Task: estimate the r2SCAN result for ZnHg2Te3 (C2, no. 5).
Answer: incompressibility 21 GPa

Task: estimate the PBEsol result for lanthanum oxychloride (P4/nmm, no. 129).
Answer: incompressibility 80 GPa

Task: estimate the PBEsol result for chalcopyrite LISe.
Answer: incompressibility 31 GPa

Task: estimate the MACE-MPA-0 (machine-learned potential) result for Pb2MgMoO6 (Fm-3m).
Answer: incompressibility 132 GPa

Task: estimate the SevenNet-0 (machine-learned potential) result for Mo3VGe4Si4 (Imm2, no. 44).
Answer: incompressibility 179 GPa

Task: estimate the SevenNet-l3i5 (machine-learned potential) result for PbTiBa2O6 (Fm-3m, no. 225).
Answer: incompressibility 137 GPa

Task: estimate the PBEsol result for PaYO4 (I41/amd, no. 141).
Answer: incompressibility 209 GPa

Task: estimate the PET-OMat-S (machine-learned potential) result for Ni10HfCa (P6/mmm, no. 191).
Answer: incompressibility 157 GPa

Task: estimate the PET-OMat-S (machine-learned potential) result for CaCdFe4O8 (R3m).
Answer: incompressibility 136 GPa

Task: estimate the PBEsol result for marcasite-type ruthenium diantimonide.
Answer: incompressibility 132 GPa

Task: estimate the SevenNet-0 (machine-learned potential) result for ordered NiPtGe0.5Si1.5 (Pm, no. 6).
Answer: incompressibility 153 GPa

Q: What does PBE give for CuAgGeS3 (Cm, no. 8)?
A: The incompressibility is 60 GPa.